First-principles data

HSE12 gives the (110) surface of CdZnO2 in Cmc21 (9.1 Å film) (remark: doubtful: the cells may differ in a second way, such as a distortion that only some of them made, so their differences needn't come from the stated change) a computed minimum vertical band gap of 2.251 eV.
SevenNet-0 (machine-learned potential) predicts that AsO₆PbV in P312, No. 149 has an incompressibility of 96 GPa.
r²SCAN gives Co₃Ni(100) in I4/mmm, No. 139 (5.2 Å film) a surface energy of 2.6 J m⁻².
r²SCAN gives Pt₂Ta₅Ti in P-4m2, No. 115 a density of electronic states g(E) within roughly 0.4 eV on either side of the Fermi level of 0.757 states/eV per atom, a shear modulus (VRH average) of 115.0 GPa, a Young's modulus (Voigt–Reuss–Hill average) of 296.0 GPa, a C11 of 456.4 GPa, a C12 of 122.3 GPa and a C13 of 120.7 GPa.
MACE-MPA-0 (machine-learned potential) gives the (100) surface of RbK2PtO4 in I-4m2 (15.8 Å film) a surface energy of 0.5 J m⁻².
r²SCAN predicts that a neutral V_Se center (site 6 of 8) in Cd₇HgSe₈ in P3m1, No. 156 (48-atom cell) has a computed widest band gap in the vicinity of the Fermi level of 0.802 eV and a computed energy separation between the highest filled and lowest empty states of 0.802 eV.
r²SCAN+rVV10 predicts that Cs2VF4 in I4/mmm (remark: not the ground state) has a highest spin magnetic moment among all atomic sites of 2.408 μ_B.
r²SCAN predicts that a neutral V-on-Pt antisite (site 1 of 4) in VFe2Pt9 in P4/mmm (48-atom cell, from the pure elements) has a defect formation energy of -0.5 eV.
PBEsol+DMFT gives NiPt₅(10-10) in P-62m, No. 189 (4.1 Å film) a largest persistent d-electron local moment in the paramagnet of 0.609 μ_B, a maximum instantaneous local moment of a d shell of 1.062 μ_B and a mass enhancement m*/m of 1.286.
LDA gives Br₅Cs₂MoO(100) in I4mm, No. 107 (7.5 Å film) a computed energy band gap of 0.5 eV.
PET-OMat-S (machine-learned potential) predicts that a neutral Cr_Pt center (site 2 of 4) in CrNb₂Pt₉ in P4/mmm, No. 123 (24-atom cell, from the pure elements) has a defect formation energy of 0.7 eV.
HSE gives an Ag_Pd center in Cu₂Hf₂Pd in P4/mbm, No. 127 (1 in 6) a ΔE_sub of 1.3 eV.
GGA-PBEsol gives Ge₂SnTe₆ in C2/c, No. 15 a formation enthalpy of 0.0 eV/atom.
r²SCAN predicts that a (001)-oriented film of NiPt (about 8 Å thick, with Fe for the outermost Ni) has a magnetic moment per atom of 1.2 Bohr magnetons per atom.
HSE predicts that AlF₅HLu in I4mm, No. 107 has a density ρ of 4.109 g/cm^3, a nearest-neighbor distance averaged over all atoms of 1.815 angstrom, a unit-cell edge length a of 5.591 angstrom, a cell length c of 7.702 angstrom, a mean F NN distance of 1.814 angstrom and a mean H NN distance of 1.684 angstrom.
TPSS gives TaWS2Se2 in P3m1 a density of electronic states g(E) within roughly 0.4 eV on either side of the Fermi level of 0.359 states/eV per atom.
GGA-PBEsol predicts that Bi substituting for In in In2AlTe4 in I-42m (1 in 8) (remark: doubtful) has a relative change in volume per atom of -0.609 %.
GGA-PBEsol gives a Cd_Li center (site 1 of 3) in lithium platinate (Li₂PtO₃) in C2/m, No. 12 (1 in 12) a ΔE_sub of 3.7 eV.
HISS predicts that delafossite CuO₂Y in R-3m, No. 166 has a computed widest band gap in the vicinity of the Fermi level of 4.520 eV and a computed energy separation between the highest filled and lowest empty states of 4.520 eV. As measured, CuO2Y (phase not stated) has an optical gap of 3.5 eV.
LDA gives CsS₂Sc(11-20) in R3m, No. 160 (13.4 Å film) an electron affinity (EA) of 2.3 eV.
rev-vdW-DF2 predicts that Hf₅Pd₃ in P4/mmm, No. 123 has a density of electronic states g(E) within roughly 0.2 eV on either side of the Fermi level of 0.823 states/eV per atom.
HISS+SOC predicts that GeHfPt(001) in Pnma, No. 62 (7.6 Å film) has a computed energy band gap of 0.0 eV.
PBE0-1/3 gives FrHClBr in Pm a computed widest band gap in the vicinity of the Fermi level of 6.752 eV and a computed energy separation between the highest filled and lowest empty states of 6.752 eV.
MACE-MPA-0 (machine-learned potential) predicts that an Os_Fe center (next to 4 Hf and 4 Zr) in Fe₄Hf₃Zr in P4/mmm, No. 123 (1 in 16) has a ΔE_sub of -0.8 eV.